First-principles data

[r2SCAN+rVV10] Ta4Se9 (space group R3m): exfoliation energy = 17.0 meV/Å^2
[r2SCAN+D4] silver antimony selenide (AgSbSe2) (space group Pnma): ΔH_f = -0.2 eV atom⁻¹; vs observed: AgSbSe2 (Fm-3m): formation enthalpy = -91 kJ/mol (298 K, EMF)
[DFT (r2SCAN)] Re3Co (space group Pmmn) (remark: the magnetic order is undecided): net magnetization = 0.1 μ_B/atom
[hybrid DFT (HSE06)] Ag2HgGeS4 (space group Pc): net magnetization = 0.0 μ_B/atom
[DFT (r2SCAN)] Ca8Cd7As6Se6 (space group Cm), (010) facet: surface energy γ = 0.8 J m⁻²
[hybrid DFT (HSE06)] calcite-type GaBO3 (space group R-3c): computed E_g^dir = 6.21 eV
[r2SCAN+U] Ruddlesden-Popper Sr3Fe2O6 (space group I4/mmm): B_0 = 122 GPa
[DFT (r2SCAN)] cubic lithium sulfide: computed E_gap = 3.9 eV
[r2SCAN, against HSE06's band edges] CsLuSi4Te10 (space group I-4), B on Si's site: donor CTL below the CB minimum = 1.93 eV, acceptor charge transition level referenced to the VBM = 0.85 eV, ionization energy of the deepest defect level, measured from the nearer band edge = 0.85 eV
[DFT (r2SCAN)] BaTaO3 (space group Pm-3m): computed E_gap = 0.0 eV
[DFT (r2SCAN)] TiTaTc2 (space group Fm-3m): volume per atom = 15 A^3/atom
[DFT (r2SCAN)] Ti4Al3Si (space group P4/mmm): net magnetization = 0.0 μ_B/atom
[r2SCAN+U ΔSCF, scaled to measurement] K3Gd(BO3)2 (space group Pnma): estimated E_abs (Ce³⁺, lowest 4f→5d) = 3.65 eV
[r2SCAN+rVV10] CsHf20HTe8 (space group Pm): computed E_gap = 0.0 eV
[r2SCAN+rVV10] copper(II) chloride (CuCl2) (space group Pnnm): ΔH_f = -0.8 eV atom⁻¹; vs observed: CuCl2 (C2/m): formation enthalpy = -220.1 kJ/mol (298 K)
[DFT (r2SCAN)] LaPd2 (space group I4/mmm): modulus of elasticity in shear = 31 GPa, elastic modulus (E) = 83 GPa
[r2SCAN+rVV10] AgMgBeAlTe4 (space group Pc): net magnetization = 0.0 μ_B/atom
[hybrid DFT (HSE06)] ScInHfO5 (space group Pnma): ΔH_f = -2.9 eV atom⁻¹
[DFT (r2SCAN)] fluorite-type magnesium fluoride: ΔH_f = -3.7 eV atom⁻¹; vs observed: MgF2 (sellaite, P42/mnm): formation enthalpy = -1102 kJ/mol (298 K)
[r2SCAN+rVV10] NaLaSi2Te2O12 (space group P312): mass density = 5.11 g/cm3, signed distance to the hull of all other phases (positive above) = 20 meV atom⁻¹, crystal binding energy relative to isolated atoms = 5.26 eV atom⁻¹
[DFT (r2SCAN)] WRe3Fe4P4 (space group Pmc2_1), (101) facet, spin-paired calculation: surface energy γ = 2.4 J m⁻²
[DFT (r2SCAN)] LiAgAl2TiSi3O12 (space group P2_1): B_0 = 82 GPa
[DFT (r2SCAN)] MoInB (space group Cmmm): mass density = 8.22 g/cm3, crystal binding energy relative to isolated atoms = 5.00 eV atom⁻¹, Fermi-level density of states = 0.365 per eV per atom
[DFT (r2SCAN)] CrTa5S4 (space group Aem2): volume per atom = 18 A^3/atom
[hybrid DFT (HSE06)] Sr2CaTi3O9 (space group P4/mmm): computed E_gap = 3.4 eV
[a learned potential (on structures that it relaxed and DFT didn't)] CuVO3 (space group R3c), ion: O, by: vacancy, directions: 3: O vacancy migration barrier for 3D diffusion (machine-learning potential) = 0.32 eV
[DFT (r2SCAN)] KTl3Zn2B4O10 (space group P1): ΔH_f = -2.0 eV atom⁻¹
[r2SCAN+rVV10] monoclinic gadolinium oxide (remark: the magnetic order is undecided): net magnetization = 0.0 μ_B/atom
[hybrid DFT (HSE06)] CeBN2 (space group R-3c): computed E_gap = 2.0 eV
[hybrid DFT (HSE06)] KMo2SbSe (space group P-6m2): computed E_g^dir = 0.05 eV
[DFT (r2SCAN)] ScGaO3 (space group C2/m): mass density = 4.59 g/cm3, signed distance to the hull of all other phases (positive above) = 0 meV atom⁻¹, crystal binding energy relative to isolated atoms = 6.05 eV atom⁻¹
[DFT (r2SCAN)] KNbO3 (space group Pm-3m): modulus of elasticity in shear = 125 GPa, elastic modulus (E) = 310 GPa